Simulation summary

[r2SCAN molecular dynamics] adsorbate-free Cu(110), one impact of a neutral 25 eV Ar atom, incidence along the surface normal, lateral distance 1.25 Å to an Cu atom at the top and 1.01 Å to an Cu atom 1.1 Å below the top, slab temperature 0 K (remark: not checked against measurements; one trajectory, not a mean): number of ruptured slab bonds left unhealed between the remaining atoms after relaxation = 4, bond formation count in the slab between the remaining atoms, after relaxing = 2
[RPBE] diffusion of the N vacancy along the Σ7 (21-30) twin boundary in WC-type TaN (remark: not checked against measurements): migration barrier along [0001] = 2.94 eV, migration barrier along [4-510] = 3.91 eV, migration barrier along the easiest direction, referenced to bulk = -0.83 eV, migration barrier in the easiest direction minus the bulk's, plus the segregation energy = -3.47 eV